Computed values

## monoclinic Sc2In3GaN6 [C2/m]
HSE06 results
calculated largest gap near EF: 1.468 eV
calculated E_LUMO − E_HOMO: 1.468 eV

## orthorhombic Mg3La4 [Cmmm], neutral V_Mg (site 2 of 2), cell size N_atoms = 28
rMS-RPBEl results
density of states N(E) averaged over approximately EF ± 0.4 eV: 1.415 states/eV per atom

## β-B2O3 [Cmc21], (010) surface, 9.2 Å film
GAM results
remark: doubtful: it includes the strain energy of another functional's geometry
surface energy per unit area: 0.31 J m⁻²
measured: B2O3 (phase not stated): mean surface energy = 0.096 J/m² (solid)

## Hf2Ge [I4/mcm], Mg substituting for Ge, 1 in 8
MS1 results
density of states N(E) averaged over approximately EF ± 0.4 eV: 0.540 states/eV per atom

## LaNiSiN [P4/nmm], (100) surface, 7.6 Å film
r2SCAN results
average nearest-neighbour interatomic distance: 2.058 angstrom
separation of the film's two opposite outermost atomic planes: 5.884 angstrom
minimum distance between any two atoms: 1.768 angstrom

## BaSn2Ge2 [I4/mmm]
PBEsol results
density of states N(E) averaged over approximately EF ± 0.4 eV: 0.379 states/eV per atom

## β-Ti3Au [Pm-3n], Cr substituting for Ti, 1 in 24
MACE-MPA-0 (machine-learned potential) results
substitution energy E_sub: 0.51 eV

## MnPt5P [P4/mmm], Au substituting for Pt (11-fold site), 1 in 20
r²SCAN+rVV10 results
density of states N(E) averaged over approximately EF ± 0.4 eV: 0.359 states/eV per atom
spin polarization around the Fermi energy: 21.86 %
largest single-site spin moment (m_max): 4.311 Bohr magnetons